Calculations on tin incorporated on the hafnium sublattice (Sn_Hf) in baddeleyite-type hafnium oxide (charge +1, spin 1/2, about C1 symmetry, nucleus: O with 1 Sn at 2.16 Å and 2 Hf at 2.17 to 2.24 Å, with the most spin) with DFT-HSE06 yield a smallest-magnitude principal value of the ¹⁷O hyperfine tensor of 70.2 MHz, an oxygen-17 hyperfine interaction tensor eigenvalue with the middle absolute value of 72.3 MHz, a largest-magnitude principal value of the ¹⁷O hyperfine tensor of -284 MHz and a core-polarisation term of the isotropic ¹⁷O HFCC of 101 MHz.
With DFT-HSE06, we obtain for the aluminum-boron pair (Al_Si–B_Si) in alpha-quartz silica (P3₂21) (charge -1, spin 1/2, about C1 symmetry, nucleus: O with 1 B at 1.44 Å and 1 Si at 1.60 Å, 2.3 Å from the atom with the most spin) (remark: HSE06, which gave the structure, may spread the hole too far) a smallest-magnitude principal value of the ¹⁷O hyperfine tensor of -7.13 MHz, an oxygen-17 hyperfine interaction tensor eigenvalue with the middle absolute value of -7.54 MHz, a largest-magnitude principal value of the ¹⁷O hyperfine tensor of -48.5 MHz and a core-polarisation term of the isotropic ¹⁷O HFCC of 11.0 MHz.
With DFT-HSE06, we obtain for the carbon-vacancy pair (C_Al–V_Al) in α-alumina (charge +1, spin 3/2, about C1 symmetry, nucleus: O with 4 Al at 1.86 to 2.04 Å, 6.26 Å from the atom with the most spin) (remark: a state with opposed spins is lower; the ground state is unsure) a smallest-magnitude principal value of the ¹⁷O hyperfine tensor of -1.46 MHz, an oxygen-17 hyperfine interaction tensor eigenvalue with the middle absolute value of -1.48 MHz, a largest-magnitude principal value of the ¹⁷O hyperfine tensor of -25.4 MHz and a core-polarisation term of the isotropic ¹⁷O HFCC of 6.52 MHz.
Calculations on the copper-vacancy pair (Cu_Zn–V_Zn) in zinc oxide (charge +1, spin 2, about C1 symmetry, nucleus: O with 3 Zn at 1.90 to 1.91 Å, 3.77 Å from the atom with the most spin) with DFT-HSE06 (remark: the ground state is unsure; sensitive to the k-mesh) yield a smallest-magnitude principal value of the ¹⁷O hyperfine tensor of 0.11 MHz, an oxygen-17 hyperfine interaction tensor eigenvalue with the middle absolute value of -0.26 MHz, a largest-magnitude principal value of the ¹⁷O hyperfine tensor of -8.40 MHz and a core-polarisation term of the isotropic ¹⁷O HFCC of 2.59 MHz.